Relaxed structures from a DFT study of Ti on Al's site in InAl3P4 (P-43m)

They can include metastable forms and reference structures, such as a clean host or a free molecule. Learned potentials proposed many of the starting structures, and made any amorphous part.

A periodic cell (Al17In6P24Ti, net moment 1 μB), relaxed in DD-RSH-CAM:
48
Lattice="-5.5794 -5.5794 5.5794 -5.5794 5.5794 5.5794 -5.5794 0 -11.1589" pbc="T T T"
P -7.127 1.428 -7.023
In -11.162 -5.57 -5.562
Al -8.329 -2.798 -5.598
In -5.57 0.01 -5.608
Al -8.406 2.781 -5.565
P -9.614 -4.148 -4.139
P -7.012 -1.454 -4.137
P -9.717 1.444 -4.113
Ti -11.159 -2.788 -2.789
Al -8.322 0.026 -2.804
Al -2.787 -0.01 -2.794
Al -11.158 2.79 -2.795
P -7.017 -4.133 -1.467
P -4.116 -1.465 -1.461
P -9.592 -1.443 -1.452
P -12.599 1.447 -1.475
P -7.008 1.473 -1.467
P -9.69 4.122 -1.472
Al -8.322 -2.797 0.013
In -11.138 -0.022 -0.031
In -5.581 -0.011 -0.007
Al -8.364 2.786 -0.013
P -9.682 -4.132 1.439
P -12.593 -1.482 1.429
P -9.697 1.448 1.439
P -7.026 -1.454 1.474
P -1.465 -1.455 1.464
P -4.138 1.446 1.459
P -7.037 4.116 1.451
Al -11.139 -2.798 2.763
Al -5.599 -2.797 2.808
Al -13.903 -0.03 2.776
Al -8.367 0.005 2.787
Al -2.834 -0.032 2.796
Al -11.145 2.783 2.778
Al -5.59 2.783 2.792
P -7.054 -4.131 4.135
P -9.709 -1.457 4.095
P -4.141 -1.487 4.142
P -7.039 1.45 4.134
P -4.142 4.123 4.129
Al -8.413 -2.796 5.561
In -11.15 -0.011 5.576
In -5.595 -0.023 5.597
Al -8.372 2.786 5.586
P -7.14 -1.441 7.023
P -9.728 1.473 7.041
Al -8.412 0.025 8.375

A periodic cell (Al17In6P24Ti, charge -1, net moment 2 μB), relaxed in DD-RSH-CAM:
48
Lattice="-5.5794 -5.5794 5.5794 -5.5794 5.5794 5.5794 -5.5794 0 -11.1589" pbc="T T T"
P -9.726 -1.493 -7.006
P -7.143 1.391 -6.984
Al -8.335 -2.821 -5.587
In -5.61 -0.008 -5.588
Al -8.406 2.759 -5.57
P -9.604 -4.184 -4.171
P -7.031 -1.471 -4.103
P -9.723 1.446 -4.101
Ti -11.164 -2.782 -2.788
Al -5.58 -2.791 -2.774
Al -8.336 0.026 -2.77
Al -2.789 0.002 -2.792
Al -11.159 2.794 -2.791
P -7.041 -4.131 -1.459
P -4.122 -1.449 -1.452
P -12.596 1.45 -1.479
P -7.003 1.491 -1.459
P -9.697 4.131 -1.462
P -9.585 -1.404 -1.403
Al -8.334 -2.77 0.021
In -16.709 -0.007 0.008
In -11.129 -0.008 -0.018
In -5.587 0.002 0.004
Al -8.373 2.796 -0.008
P -9.689 -4.139 1.434
P -12.592 -1.488 1.424
P -7.036 4.128 1.447
P -7.025 -1.444 1.493
P -1.464 -1.447 1.464
P -4.124 1.45 1.456
P -9.709 1.475 1.459
Al -11.139 -2.792 2.754
Al -5.604 -2.793 2.824
Al -13.913 -0.032 2.754
Al -8.372 0.025 2.791
Al -2.832 -0.032 2.823
Al -5.584 2.786 2.776
P -7.052 -4.139 4.145
P -9.718 -1.446 4.088
P -7.039 1.477 4.123
P -4.132 4.106 4.104
Al -8.405 -2.77 5.559
In -11.153 0.006 5.573
In -5.609 -0.008 5.59
Al -8.372 2.8 5.591
P -7.153 -1.398 6.979
P -9.734 1.488 7.044
Al -8.402 0.023 8.354

A periodic cell (Al17In6P24Ti, charge -2, net moment 3 μB), relaxed in DD-RSH-CAM:
48
Lattice="-5.5794 -5.5794 5.5794 -5.5794 5.5794 5.5794 -5.5794 0 -11.1589" pbc="T T T"
P -7.042 -1.442 -9.682
P -9.719 -1.494 -6.997
P -7.144 1.389 -6.989
In -11.145 -5.566 -5.565
Al -8.331 -2.839 -5.583
In -5.593 0.01 -5.595
Al -8.414 2.74 -5.574
P -9.602 -4.188 -4.162
P -7.024 -1.464 -4.122
P -9.722 1.434 -4.096
Ti -11.165 -2.784 -2.789
Al -5.581 -2.785 -2.786
Al -8.319 0.026 -2.769
Al -2.791 -0.009 -2.79
Al -11.162 2.776 -2.791
P -7.023 -4.129 -1.45
P -4.121 -1.459 -1.455
P -12.599 1.438 -1.479
P -7 1.498 -1.454
P -9.7 4.134 -1.478
P -9.58 -1.403 -1.41
Al -8.328 -2.764 0.015
In -11.126 -0.011 -0.017
In -5.591 -0.018 -0.001
Al -8.376 2.811 -0.016
P -9.678 -4.129 1.44
P -12.601 -1.493 1.416
P -7.023 -1.448 1.499
P -9.702 1.477 1.454
P -4.14 1.452 1.451
P -7.04 4.122 1.455
Al -11.144 -2.785 2.749
Al -5.597 -2.788 2.83
Al -13.896 -0.024 2.761
Al -8.373 0.016 2.789
Al -2.845 -0.021 2.819
Al -5.582 2.792 2.789
P -7.062 -4.13 4.139
P -9.719 -1.45 4.083
P -7.043 1.475 4.123
P -4.136 4.115 4.119
Al -8.41 -2.768 5.565
In -11.149 -0.017 5.578
In -5.613 -0.007 5.592
Al -8.363 2.808 5.598
P -7.161 -1.399 6.985
P -9.74 1.497 7.035
Al -8.417 0.03 8.349
